According to r2SCAN+rVV10, BeP2 [Pna21] has a volume per atom of 16.3 Å³ per atom.
According to r2SCAN+U, KY2NiO4 [C2/m] has a volume per atom of 15.7 Å³ per atom.
At the r2SCAN+U+rVV10 level, MnCrF$_7$ [C222$_1$] shows a volume per atom of 11.3 Å³ per atom.
According to DFT (r2SCAN), Be$_2$IrO$_4$ [I-42d] has a volume per atom of 10.5 Å³ per atom.